First-principles data

With r²SCAN, we obtain for neutral Cd on the Zn site (site 3 of 3) in CdZn$_{5}$O$_{6}$ (C2/m) (24-atom cell) a mean radial displacement of the defect's first coordination shell (positive outward) of 0.103 angstrom and a maximum atomic displacement in the host lattice of 0.117 angstrom.